DFT results

We ran PBE+D3(BJ) on ordered Cd$_2$Sn$_{0.5}$Si$_{0.5}$O$_4$ (F$\bar{4}$3m, no. 216) (remark: doubtful: it includes the strain energy of another functional's geometry) and found that its mixing energy relative to Cd$_2$SnO$_4$ and Cd$_2$SiO$_4$ in the Fd$\bar{3}$m structure is 13.89 meV atom⁻¹.